First-principles data

Formula & Symmetry & System & Method & Result \\
\hline
SrSc2TiO6 & R32 & - & SevenNet-l3i5 (machine-learned potential) & wavenumber of the lowest-lying optical phonon at the Brillouin zone centre (negative if imaginary) -280.2 cm^-1 \\
ScNbO4 & Cmmm, No. 65 & -0.75% uniaxial strain along [100] & PBE & wavenumber of the lowest-lying optical phonon at the Brillouin zone centre (negative if imaginary) -157.8 cm^-1 \\
CdI2-type MgI2 & P-3m1, No. 164 & +1.6% biaxial strain in the (0001) plane & rVV10 & wavenumber of the lowest-lying optical phonon at the Brillouin zone centre (negative if imaginary) 62.13 cm^-1 \\
Ti4VCrC4 & C2/m, No. 12 & - & SevenNet-0 (machine-learned potential) & wavenumber of the lowest-lying optical phonon at the Brillouin zone centre (negative if imaginary) -43.98 cm^-1 \\
Cs2AgSbCl6 double perovskite & - & +1.5% biaxial strain in the (001) plane & PBEsol & wavenumber of the lowest-lying optical phonon at the Brillouin zone centre (negative if imaginary) 15.84 cm^-1; average high-frequency dielectric constant 4.750; n∞ (orientational average) 2.179; birefringence (ne − no) 0.053 \\
Ga2NAs & P-4m2 & - & PBEsol & wavenumber of the lowest-lying optical phonon at the Brillouin zone centre (negative if imaginary) 101.5 cm^-1 \\
CdHgSTe & P3m1, No. 156 & -1.5% biaxial strain in the (0001) plane & vdW-DF-C09 & wavenumber of the lowest-lying optical phonon at the Brillouin zone centre (negative if imaginary) 10.59 cm^-1 \\
Ag3In & Pm-3m, No. 221 & on the lattice of Cd3In & PET-OMat-S (machine-learned potential) & wavenumber of the lowest-lying optical phonon at the Brillouin zone centre (negative if imaginary) 13.67 cm^-1 \\
SiGeO4 & Cmmm, No. 65 & - & PBE & wavenumber of the lowest-lying optical phonon at the Brillouin zone centre (negative if imaginary) 184.9 cm^-1; average high-frequency dielectric constant 3.942 \\
SnGe3O8 & P2 & +2% uniaxial strain along [001] & PBEsol & wavenumber of the lowest-lying optical phonon at the Brillouin zone centre (negative if imaginary) 158.2 cm^-1; average high-frequency dielectric constant 4.746; n∞ (orientational average) 2.179 \\
ScGaN2O8 & P-4, No. 81 & - & revPBE & wavenumber of the lowest-lying optical phonon at the Brillouin zone centre (negative if imaginary) 47.20 cm^-1 \\
HfTiCN & P3m1, No. 156 & - & PET-MAD-S 1.6 (machine-learned potential) & wavenumber of the lowest-lying optical phonon at the Brillouin zone centre (negative if imaginary) 191.4 cm^-1 \\
NaHgSb & P63/mmc & - & PBEsol & wavenumber of the lowest-lying optical phonon at the Brillouin zone centre (negative if imaginary) -58.53 cm^-1 \\
InAlSe3 & R32 & - & PBE & wavenumber of the lowest-lying optical phonon at the Brillouin zone centre (negative if imaginary) 56.21 cm^-1 \\
InAl2PAs2 & I-4m2, No. 119 & - & PBEsol & wavenumber of the lowest-lying optical phonon at the Brillouin zone centre (negative if imaginary) 62.33 cm^-1 \\
Al4Se3S & P3m1, No. 156 & - & PET-MAD-S 1.6+D3(BJ) (machine-learned potential) & wavenumber of the lowest-lying optical phonon at the Brillouin zone centre (negative if imaginary) 21.66 cm^-1 \\